Compound  Symmetry  Case  Method  Magnetic moment of C [μB]  Magnetic moment of O [μB]
cobalt (Co)  Fm-3m, #225  C-O interstitial pair, 108-site supercell, pair separation 3.70 Å, 1 common host neighbor, C coordinated by 6 Co and O by 6 Co  r²SCAN  0.13  0.18